Simulation summary

ωB97M(2)//PBE0-D3(BJ) gives the gas-phase reaction Si2Cl6 + NH3 → Si(SiCl3)Cl2(NH2) + HCl a reaction enthalpy at 298 K of 19.8 kJ/mol.
r2SCAN-D4//PBE0-D3(BJ) gives the gas-phase reaction Mg(thd)2 + H2O → Mg(OH)(thd) + Hthd (thd: 2,2,6,6-tetramethyl-3,5-heptanedionato) (remark: not checked against measurements) a reaction enthalpy at 298 K of 137.8 kJ/mol.